Computed values

Crystal; Symmetry; Functional; Result
orthorhombic Eu2HClF2; #31; r²SCAN; "density 6.08 g/cm³; energy above competing phases 71 meV/atom; cohesive energy 4.50 eV/atom"
orthorhombic Ni5ZnGe2; #25; r²SCAN; bulk modulus 193 GPa
hexagonal Pt2CuB2; #194; r²SCAN; net moment 0.0 μB/atom
tetragonal MgMn2Ni2Ge2; #115; r²SCAN; "density 6.59 g/cm³; energy above competing phases 102 meV/atom; cohesive energy 3.83 eV/atom; states at Fermi level 0.24 per eV per atom"